DFT results

| Formula | Case | Method | Remark | Result |
|---|---|---|---|---|
| dicobalt boride | (101) slab, thickness: approx. 8 Å | WC | - | density of states within about 0.2 eV of the Fermi level 1.191 states/eV per atom; spin polarisation near the Fermi level -56.64 %; largest spin moment on one atom 1.219 μB |
| rhombohedral elemental antimony(10-11) surface | 10.8-Å-thick slab | LDA | doubtful | density of states within about 0.2 eV of the Fermi level 0.092 states/eV per atom |